Calculated properties

Mo6Mn4CoPd (space group I4/mmm) (on the lattice of V6Mn4CoPd) was studied in r²SCAN (remark: doubtful), where its calculated bandgap equals 0.00 eV.
tetragonal CaGeN (space group P4/nmm) (ε_[001] = +2%, uniaxial) was studied in HISS, where its calculated bandgap equals 0.00 eV.
WRuAl (space group P3112) was studied in mBEEF, where its calculated bandgap equals 0.00 eV.
Cr2CP2 (space group R-3m) was studied in HSE06+D3(BJ), where its calculated bandgap equals 0.00 eV.
Within HSE, monoclinic Ba₄SnSiTe₈ (space group Pm) is found to have a calculated bandgap of 1.45 eV.
Within PBEsol+D3, monoclinic RbKAs₂F₈ (space group C2) is found to have a calculated bandgap of 4.71 eV.
cubic Tl₃VSe₄ (space group I4̄3m) ((111) biaxial strain, ε∥ = +4.5%, ε⊥ = 0) was studied in HSE, where its calculated bandgap equals 2.36 eV.
Within HSE, orthorhombic W₃VCN (space group Imm2) is found to have a calculated bandgap of 0.00 eV.